Simulation summary

1. substitutional Ta on the Mo site next to Te vacancy in freestanding 2H-MoTe2 monolayer: HSE06 hybrid DFT (remark: such values missed their lab check) charge-state transition level (+1/0) referenced to the VBM -0.12 eV, charge-state transition level (+1/0) under the CBM 1.69 eV, CTL (+1/0) w.r.t. vacuum -5.34 eV, charge-state transition level (0/−1) referenced to the VBM 0.56 eV, charge-state transition level (0/−1) under the CBM 1.01 eV, CTL (0/-1) w.r.t. vacuum -4.65 eV
2. polar orthorhombic (Pca21) HfO2 with Sc on 6.25% of the cation sites and compensating vacancies on 1.56% of the O sites, (001) film at 0% biaxial strain, one quasi-random Hf30Sc2O63 cell: r²SCAN+rVV10 (remark: not checked against measurements) calculated band-gap energy (counting any defect levels) 3.9 eV
3. CH3CHCH2 adspecies on the Si termination of NbSi2(10-12): rev-vdW-DF2 vibrational zero-point energy change accompanying adsorption 0.03 eV, Bader charge on the adsorbate (net) -1.21 e, ΔΦ (after minus before adsorption) at one adsorbate per 1.53 nm² -0.40 eV, wavenumber of the stiffest harmonic adsorbate mode 2999 1/cm
4. gas-phase dissociative electron attachment e⁻ + SiCl2(OMe) → SiCl2 + OCH3⁻: B2GP-PLYP-D3(BJ)//ωB97X-D3(BJ) (remark: not checked against measurements) thermodynamic threshold energy at 0 K 1.60 eV
5. cubic CoAl [Pm-3m], free-standing [100] NW (diameter 1.74 nm), 60-atom Al30Co30 repeat unit, axial transport at 300 K: r²SCAN on rescaled PBEsol geometries (remark: not checked against measurements; the k-mesh may miscount a channel) Sharvin conductance at a Fermi-level offset of -0.2 eV 18.2 G₀, Sharvin conductance at a Fermi-level offset of -0.1 eV 15.5 G₀, Sharvin conductance at a Fermi-level offset of +0.1 eV 14.4 G₀, Sharvin conductance at a Fermi-level offset of +0.2 eV 15.9 G₀
6. clean GaN(10-10) (ε∥ = −3.0%), neutral O atom on N's site, 1.24 nm² slab cell: r²SCAN+rVV10 (remark: the reference has a trapped carrier, so it depends on that one's depth) Bader charge of the O atom (in the top atomic layer) -1.33 e, Bader charge of the O atom (in the fourth atomic layer) -1.35 e, Bader charge of the O atom (in the sixth atomic layer) -1.35 e
7. amorphous In-Ga-Zn oxide (In:Ga:Zn = 1:1:4), H atom (of a hydroxyl; nearest O at 0.973 and 2.60 Å; its O has Zn at 1.98 Å (which has 5 O), Zn at 1.99 Å (4 O)) at interstitial H (charge -1; as a hydroxyl; nearest metals Zn at 2.2 Å, Zn at 2.4 Å, Zn at 2.4 Å, Ga at 2.6 Å and In at 2.9 Å): LAK on r²SCAN geometries (remark: such values missed their lab check, which had only other elements; a learned potential made the glass; it may ionize in a larger cell; metals trap two of the electrons, and in HSE06 such forms are almost never as stable as charge +1) ²H quadrupolar coupling constant (C_Q) 0.276 MHz, EFG asymmetry parameter η 0.04
8. CH3OH* → CH3O* + H* on the Si-terminated tetragonal WSi2(112) surface: harmonic transition-state theory on optB88-vdW//rev-vdW-DF2 (remark: the same calculation in rev-vdW-DF2 missed its lab check on barriers) log10(kf/s⁻¹) at 200 °C 10.0, log10(kf/s⁻¹) at 300 °C 10.5, log10(kf/s⁻¹) at 400 °C 10.8, log10 of the reverse rate constant in s⁻¹ at 300 °C, per site at unit coverages -3.5, reactive sticking coefficient at 300 °C (log10) -0.3
9. transition state in the aqueous cleavage of the Si-N bond of Si(NH2)-NH at a corner of the cage Si4(NH)6, whose other corners bear H (a cluster model of silicon nitride) by HF, 3 further explicit waters, etchant at 1 mol/L, direct path with no adduct; at this point: Si-F forms and Si-N breaks: ωB97M-V/SMD//B3LYP-D4 WBI of the Si–N bond to the leaving group 0.52, charge of the central Si in Knizia's intrinsic atomic orbital scheme 1.73 e, partial charge on the leaving nitrogen from intrinsic atomic orbital analysis -0.95 e, Si-F Wiberg bond order (forming bond) 0.09
10. the gas-phase ion-pair formation e⁻ + Ru(cod) → Ru⁻ + cod⁺ + e⁻, cod: 1,5-cyclooctadiene: B2GP-PLYP-D3(BJ)//ωB97X-D3(BJ) (remark: not checked against measurements; an atom's spin-orbit lowering may be too small) thermodynamic threshold energy at 0 K 11.09 eV
11. SiMe3(OEt) adsorbed on Si0.5Ge0.5(100)-(2×1), with one H on each dimer atom, non-dissociative adsorption, θ = 0.82 nm⁻²: ωB97M-V//r²SCAN+rVV10 (remark: not checked against measurements; one random arrangement of the alloy) adsorption energy, negative when adsorption is favourable -0.53 eV
12. reaction Ti(CH3C(CH3)O)* → Ti* + CH3C(CH3)O* on Si-terminated C49-TiSi2(021) (axes a < c < b): harmonic transition-state theory on optB88-vdW//rev-vdW-DF2 (remark: the same calculation in rev-vdW-DF2 missed its lab check on barriers; the saddle has no imaginary mode on a rigid slab) log10(kf/s⁻¹) at 200 °C -1.6, log10(kf/s⁻¹) at 300 °C 0.8, log10(kf/s⁻¹) at 400 °C 2.5